Computed values

Task: estimate the detailed balance with unit sticking on optB88-vdW//rev-vdW-DF2 result for adsorbed CH2CCHCCH on the Si-terminated (011) facet of PtSi (axes chosen so that b < a < c) (remark: the same calculation in rev-vdW-DF2 missed its lab check on binding energies).
Answer: base-10 logarithm of the desorption rate constant in s⁻¹ at 200 °C -15.6, base-10 logarithm of the desorption rate constant in s⁻¹ at 300 °C -9.7 and base-10 logarithm of the desorption rate constant in s⁻¹ at 400 °C -5.5

Task: estimate the RPBE result for Re on Au's site in Au (Fm-3m) (remark: it's magnetic in only some functionals).
Answer: Re defect site moment along the supercell's total magnetic moment 1.77 μ_B

Q: What does harmonic transition-state theory on r2SCAN+rVV10//rev-vdW-DF2 give for TaI5* + SiCl3* → TaI4* + SiCl3I* on TaSi2(10-12) (Si termination) (remark: the same calculation in rev-vdW-DF2 missed its lab check on barriers; the barrier may be far too high, as the path may not begin at the reactant's lowest pose; only an estimate, as no saddle converged; further bonds break past the saddle)?
A: The log10 of the forward rate coefficient in s⁻¹ per surface site at 200 °C, for unit coverages of the reactants is 2.3, the log10 of the forward rate coefficient in s⁻¹ per surface site at 300 °C, for unit coverages of the reactants is 4.1, the log10 of the forward rate coefficient in s⁻¹ per surface site at 400 °C, for unit coverages of the reactants is 5.3 and the log10 of the reverse rate constant in s⁻¹ at 300 °C, per site at unit coverages is 3.7.

Task: estimate the transition-state theory on rev-vdW-DF2//r2SCAN+rVV10 result for the reaction Hf(NO3)4 → HfN4O12* (with its ring open) at a full inhibitor layer of acetic acid (bound by AcOH → C2H3O2* + ½ H2; 7.6 per nm²), less one molecule per cell, on clean ruthenium (0001) surface (1.57 nm² supercell, gas pressure 10 Pa) (remark: not checked against measurements; from a constrained structure, not a true saddle; the adsorbed precursor is ionized, so this holds only at about one per cell; the top may be a constrained point on the way into the layer; with estimated vibrations).
Answer: Arrhenius activation energy at 250 °C, relative to the adsorbed state 0.71 eV and log10 k_fwd (k_fwd in s⁻¹, adsorbed reactant) at 250 °C 5.5

Q: What does hybrid DFT (HSE06) give for Ru incorporated on the Ti sublattice in tetragonal BaTiO3 (P4mm) (remark: the perfect host is probably unstable at 0 K)?
A: The emission bandwidth at room temperature for hole capture by a center of charge 0 is 0.66 eV.

Q: What does r2SCAN+rVV10 give for titanium-doped o-Hf0.5Zr0.5O2 (Pbcn), dopant content 18.8% of cation sites (zero pressure, one Hf13Zr13Ti6O64 SQS)?
A: The volume per cation is 35.41 Å^3.

Task: estimate the ωB97X-D3(BJ) result for gaseous BaI⁻ (singlet, anion of: barium monoiodide).
Answer: net atomic charge of barium in the Hirshfeld scheme -0.49 e and net atomic charge of iodine in the Hirshfeld scheme -0.51 e

Q: What does r2SCAN + spin-orbit coupling + Boltzmann transport with a constant relaxation time give for SrMg (Pm-3m) (at the r2SCAN equilibrium geometry) (remark: the same calculation in r2SCAN missed its lab check on Hall coefficients for a constant mean free path)?
A: The low-field ordinary Hall constant at 295 K (positive if hole-like) is 1.28 ×10⁻¹⁰ m³/C.